r²SCAN on r²SCAN+rVV10 geometries gives a surface Hf atom (bonded to 6 O, and to N of the adsorbate; 1.8 Å below the adsorbate-free surface's top heavy atom) beside intact adsorbed HNMe2 on OH-terminated m-HfO2(-111) (terminal OH: 2.3 nm⁻², bridging OH: 2.3 nm⁻²) (surface coverage 0.76 nm⁻²) a Bader atomic charge q(Hf) in the electronic ground state of 2.65 e and a final-state Bader charge of Hf, including the core-hole charge of 2.77 e.